Computed values

## perovskite GdScO3, (001) film at +2% biaxial strain, space group P21/m, pseudocubic axes a ≤ b
r2SCAN+rVV10 results
remark: this method missed its lab check; r2SCAN+rVV10 missed a lab check of how strain shifts anatase's soft mode
soft phonon frequency for polarization along a: 95 cm^-1
soft-mode frequency (E ∥ b): 120 cm^-1
soft phonon frequency for polarization along c: 168 cm^-1
Δε_soft/ε_ion along a: 0.11
ratio of the soft-mode dielectric strength to the ionic permittivity along b: 0.52
fraction of the c-axis ionic permittivity due to the soft mode: 0.20

## pyridine adsorbed on amorphous Al2O3 with 7.2 OH per nm², coverage 0.90 per nm², intact
HSE06-D3//r2SCAN+rVV10 results
remark: not checked against measurements; one small patch, and a learned potential made the glass; the surface is metastable, as it has a lower form
binding energy to the surface (negative if bound): -1.44 eV

## interstitial N in a stack of orthorhombic Hf0.5Zr0.5O2 between W(001) electrodes with 6.0 more O per nm², in the electrode's outer plane at interface 1, 7.5×10¹³ per cm²
DFT-PBEsol results
remark: one site in one model
charge state of the N atom by Bader charge partitioning: -1.42 e

## diamond cubic silicon (Fd-3m, No. 227), Cd_i defect, charge +1, spin 1/2, about Td symmetry, nucleus: Si with 4 Si at 2.36 Å, 7.08 Å from the atom with the most spin, mean of 4 alike
DFT-HSE06 results
remark: this charge is never the stable one; probably depends on the cell's size; the isotropic part lacks core polarization
isotropic ²⁹Si hyperfine parameter A_iso: -4.33 MHz
A_dip(²⁹Si) (A∥ = A_iso + 2A_dip): -0.01 MHz

## Ru2Si (Pnma, No. 62), vacancy-mediated Si self-diffusion jump, 3.47 Å jump with fractional vector -0.5, 0, -0.3
LAK + a wind-force scattering model results
remark: the same calculation in r2SCAN missed its lab check; its sign is often wrong in transition metals
electromigration wind-force coefficient K, Z*_wind × ρ, with j parallel to the jump vector (negative = force in the direction of electron flow): 129 μΩ-cm

## aqueous cleavage of the Si-O bond of Si(OH)3-OH by HO2⁻ (keeping its O-O bond), 3 further explicit waters, etchant at 1 mol/L, associative path
DLPNO-CCSD(T)/CBS//B3LYP-D4 plus ωB97M-V/SMD solvation results
remark: this method missed its lab check
Gibbs energy of activation at 25 °C taken as the largest increase from the reactants or any preceding minimum: 59.6 kJ mol⁻¹
log10 of the pseudo-first-order Eyring rate constant per bond in s⁻¹ at 25 °C and 1 mol/L etchant: 2.3

## clean (0001) facet of Ru, reaction [C4H9S]* + HfCp2Cl2 → Cl* + [C4H9S]Hf(C5H5)2Cl (HfCp2Cl2 = dichlorobis(cyclopentadienyl)hafnium) at a full inhibitor layer of butanethiol (bound by BuSH → C4H9S* + ½ H2; 5.7 per nm²), 1.57 nm² cell, gas at 10 Pa
transition-state theory on r2SCAN+rVV10 results
remark: not checked against measurements; from a constrained structure, not a true saddle; the final products' energy is unknown; with estimated vibrations
log10 of the net rate per site in s⁻¹ at 150 °C, ignoring competing reactions: -85.8
log10 of the net rate per site in s⁻¹ at 250 °C, ignoring competing reactions: -69.8
log10 of the net rate per site in s⁻¹ at 350 °C, ignoring competing reactions: -58.9

## amorphous In-Ga mixed oxide with a molar In-to-Ga ratio of 2:1, In atom (bonded to 6 O; 3.23 Å from the defect) at interstitial H (charge -1; as H on metal; nearest metals In at 1.9 Å, In at 1.9 Å, Ga at 2.5 Å, Ga at 2.6 Å and In at 3.2 Å)
HSE06 on r2SCAN geometries results
remark: such values missed their lab check, which had only other elements; a learned potential made the glass; usually not the lowest form at this charge; includes a lasting rearrangement of the glass
quadrupole coupling constant C_Q of ¹¹⁵In: -167 MHz

## wz-GaN:Mg,Zr with 16.7% Mg and 16.7% Zr as percentages of all cation sites, stress-free, one quasi-random Ga32Mg8Zr8N48 cell
DFT-PBEsol results
remark: not checked against measurements
ε_11^S (static, ⊥ c): 11.37
ε_∥(0) for E ∥ c at fixed strain: 14.30

## ordered Sc0.125Al0.875N (Cm, No. 8), Mo_i defect, an ordered alloy, with the pure elements as reservoirs
DFT-HSE06 results
remark: a lower state may be missing; a hybrid suits this metal reservoir poorly; not checked against measurements
energy of defect formation with the Fermi level at the gap centre: 6.71 eV
ground-state defect charge for E_F − E_V = E_g/2: 2 e
energy of formation for net charge +4 with the electron chemical potential at the VBM: -1.45 eV
energy of formation for net charge +3 with the electron chemical potential at the VBM: -0.58 eV
energy of formation for net charge +2 with the electron chemical potential at the VBM: 1.34 eV
energy of formation for net charge +1 with the electron chemical potential at the VBM: 4.08 eV

## clean (111) facet of Cu, HfCl4 adsorbed on a full inhibitor layer of 1,2,4-triazole (bound by triazole → C2H2N3* + ½ H2; 5.4 per nm²), 1.48 nm² cell
r2SCAN+rVV10 results
nearest-neighbour distance from the molecule's Hf to inhibitor N: 2.41 angstrom
height of the precursor's Hf relative to the undisturbed layer's topmost non-H atom: 1.9 angstrom
net Bader charge on the adsorbed molecule: -0.08 e

## anosovite-type tantalum(V) nitride, H_i defect
DFT-r2SCAN results
net atomic charge of H from Bader analysis, defect charge state +1: 0.40 e